First-principles data

transition-state theory with Eckart tunneling on ωB97M-V//ωB97X-D3(BJ) run on the gas-phase silylation Cu(iPr-amd) + Si2Cl6 → Cu(SiCl3) + SiCl3N(C(CH3)(NCH(CH3)2))(CH(CH3)2), iPr-amd: N,N'-diisopropylacetamidinate (remark: not checked against measurements; in ωB97M-V at 300 °C it's limited by collisions, so only an upper bound; overstated, as the saddle lies below the reactants; the pair may be trapped as a complex) finished: log10 of the reaction probability per collision (100 °C, high-pressure limit) = 0.0, log10 of the reaction probability per collision (200 °C, high-pressure limit) = 0.0, log10 of the reaction probability per collision (300 °C, high-pressure limit) = 0.0, log10 of the reaction probability per collision (400 °C, high-pressure limit) = 0.0
transition-state theory with Eckart tunneling on ωB97M-V//ωB97X-D3(BJ) run on metathesis reaction MoOF₄ + SiH₂I₂ → MoOF₃I + SiH₂FI in the gas phase (remark: not checked against measurements; part of the path wasn't followed, so the barrier may be higher) finished: log10 of the reaction probability per collision (100 °C, high-pressure limit) = -12.0, log10 of the reaction probability per collision (200 °C, high-pressure limit) = -10.6, log10 of the reaction probability per collision (300 °C, high-pressure limit) = -9.7, log10 of the reaction probability per collision (400 °C, high-pressure limit) = -9.0
transition-state theory with Eckart tunneling on ωB97M-V//ωB97X-D3(BJ) run on the gas-phase abstraction SiH(CH3)3 + NH2 → Si(CH3)3 + NH3 finished: log10 of the reaction probability per collision (100 °C, high-pressure limit) = -5.3, log10 of the reaction probability per collision (200 °C, high-pressure limit) = -4.8, log10 of the reaction probability per collision (300 °C, high-pressure limit) = -4.5, log10 of the reaction probability per collision (400 °C, high-pressure limit) = -4.2
transition-state theory with Eckart tunneling on ωB97M-V//ωB97X-D3(BJ) run on gas-phase conversion of the N,N'-dimethylacetamidinate complex Ir(Me-amd)(CO)₂ to IrH(Me-amd)(SiHCl₂)(CO)₂ by oxidative addition of SiH₂Cl₂, Me-amd: N,N'-dimethylacetamidinate (remark: this method missed its lab check on rates; may be far slower at low pressure) finished: log10 of the reaction probability per collision (100 °C, high-pressure limit) = -9.9, log10 of the reaction probability per collision (200 °C, high-pressure limit) = -9.1, log10 of the reaction probability per collision (300 °C, high-pressure limit) = -8.6, log10 of the reaction probability per collision (400 °C, high-pressure limit) = -8.2
transition-state theory with Eckart tunneling on ωB97M-V//ωB97X-D3(BJ) run on the gas-phase oxidative addition RuCl4 + HI → RuHCl4I (remark: this method missed its lab check on rates; a ground state's spin is unsure; spin-contaminated; needs a change of spin, so may be far slower; a far lower saddle may exist; may be far slower at low pressure; a path in another spin may be far faster) finished: log10 of the reaction probability per collision (100 °C, triplet path, high-pressure limit) = -23.1, log10 of the reaction probability per collision (200 °C, triplet path, high-pressure limit) = -18.8, log10 of the reaction probability per collision (300 °C, triplet path, high-pressure limit) = -16.0, log10 of the reaction probability per collision (400 °C, triplet path, high-pressure limit) = -13.9
transition-state theory with Eckart tunneling on ωB97M-V//ωB97X-D3(BJ) run on gas-phase reaction MoO2Br2 + Si(NH2)(OSiH3)3 → MoO(OSi(OSiH3)3)(NH2)Br2, second reactant: a molecular model of an amino group on oxide; surface modeled: silicon oxynitride (remark: not checked against measurements; another of the model's groups binds in the highest saddle, which may lie too low) finished: log10 of the reaction probability per collision (100 °C, high-pressure limit) = -11.4, log10 of the reaction probability per collision (200 °C, high-pressure limit) = -10.9, log10 of the reaction probability per collision (300 °C, high-pressure limit) = -10.6, log10 of the reaction probability per collision (400 °C, high-pressure limit) = -10.4
transition-state theory with Eckart tunneling on ωB97M-V//ωB97X-D3(BJ) run on gas-phase oxidative addition Ru(chd)(CO)2 + PH3 → RuH(PH2)(chd)(CO)2, chd: 1,3-cyclohexadiene (remark: this method missed its lab check on rates; overstated, as the saddle lies below the reactants; may be far slower at low pressure; the pair may be trapped as a complex) finished: log10 of the reaction probability per collision (100 °C, high-pressure limit) = 0.0, log10 of the reaction probability per collision (200 °C, high-pressure limit) = -0.1, log10 of the reaction probability per collision (300 °C, high-pressure limit) = -0.4, log10 of the reaction probability per collision (400 °C, high-pressure limit) = -0.8
transition-state theory with Eckart tunneling on ωB97M-V//ωB97X-D3(BJ) run on reaction of MoOF₄ with Si₂Cl₆ to form MoO(SiCl₃)F₃ and SiCl₃F in the gas phase (remark: not checked against measurements) finished: log10 of the reaction probability per collision (100 °C, high-pressure limit) = -27.0, log10 of the reaction probability per collision (200 °C, high-pressure limit) = -22.6, log10 of the reaction probability per collision (300 °C, high-pressure limit) = -19.6, log10 of the reaction probability per collision (400 °C, high-pressure limit) = -17.5
transition-state theory with Eckart tunneling on ωB97M-V//ωB97X-D3(BJ) run on metathesis reaction SiBr₄ + GeH₄ → SiHBr₃ + GeH₃Br in the gas phase (remark: not checked against measurements) finished: log10 of the reaction probability per collision (100 °C, high-pressure limit) = -30.9, log10 of the reaction probability per collision (200 °C, high-pressure limit) = -25.1, log10 of the reaction probability per collision (300 °C, high-pressure limit) = -21.4, log10 of the reaction probability per collision (400 °C, high-pressure limit) = -18.7
transition-state theory with Eckart tunneling on ωB97M-V//ωB97X-D3(BJ) run on vapor-phase protolysis WO₂Cl₂ + CH₃C(O)OH -> WO₂(CH₃C(O)O)Cl + HCl (remark: this method missed its lab check on rates; a lower saddle may exist) finished: log10 of the reaction probability per collision (100 °C, high-pressure limit) = -8.8, log10 of the reaction probability per collision (200 °C, high-pressure limit) = -8.1, log10 of the reaction probability per collision (300 °C, high-pressure limit) = -7.6, log10 of the reaction probability per collision (400 °C, high-pressure limit) = -7.3
transition-state theory with Eckart tunneling on ωB97M-V//ωB97X-D3(BJ) run on gas-phase protolysis Ni(CH2CHCH2)2 + CH3C(O)OH → Ni(CH2CHCH2)(CH3C(O)O) + CH3CHCH2 (remark: this method missed its lab check on rates) finished: log10 of the reaction probability per collision (100 °C, high-pressure limit) = -11.0, log10 of the reaction probability per collision (200 °C, high-pressure limit) = -10.0, log10 of the reaction probability per collision (300 °C, high-pressure limit) = -9.2, log10 of the reaction probability per collision (400 °C, high-pressure limit) = -8.7
transition-state theory with Eckart tunneling on ωB97M-V//ωB97X-D3(BJ) run on AlH₂(C₂H₅) + H₂ → AlH₃ + C₂H₆ (gas-phase protonolysis) (remark: this method missed its lab check on rates) finished: log10 of the reaction probability per collision (100 °C, high-pressure limit) = -17.6, log10 of the reaction probability per collision (200 °C, high-pressure limit) = -14.8, log10 of the reaction probability per collision (300 °C, high-pressure limit) = -12.9, log10 of the reaction probability per collision (400 °C, high-pressure limit) = -11.5
transition-state theory with Eckart tunneling on ωB97M-V//ωB97X-D3(BJ) run on gas-phase insertion WH2Cp2 + GeH2 → WH(GeH3)Cp2 (remark: this method missed its lab check on rates; overstated, as the saddle lies below the reactants; may be far slower at low pressure) finished: log10 of the reaction probability per collision (100 °C, high-pressure limit) = -1.5, log10 of the reaction probability per collision (200 °C, high-pressure limit) = -2.2, log10 of the reaction probability per collision (300 °C, high-pressure limit) = -2.7, log10 of the reaction probability per collision (400 °C, high-pressure limit) = -3.0
transition-state theory with Eckart tunneling on ωB97M-V//ωB97X-D3(BJ) run on the gas-phase protolysis Al(C2H5)(NH2)2 + NH3 → Al(NH2)3 + C2H6 (remark: this method missed its lab check on rates) finished: log10 of the reaction probability per collision (100 °C, high-pressure limit) = -10.1, log10 of the reaction probability per collision (200 °C, high-pressure limit) = -9.0, log10 of the reaction probability per collision (300 °C, high-pressure limit) = -8.1, log10 of the reaction probability per collision (400 °C, high-pressure limit) = -7.5
transition-state theory with Eckart tunneling on ωB97M-V//ωB97X-D3(BJ) run on the gas-phase protolysis W(NH2)2Cl4 + NH3 → W(NH2)3Cl3 + HCl (remark: this method missed its lab check on rates) finished: log10 of the reaction probability per collision (100 °C, high-pressure limit) = -8.0, log10 of the reaction probability per collision (200 °C, high-pressure limit) = -7.3, log10 of the reaction probability per collision (300 °C, high-pressure limit) = -6.8, log10 of the reaction probability per collision (400 °C, high-pressure limit) = -6.5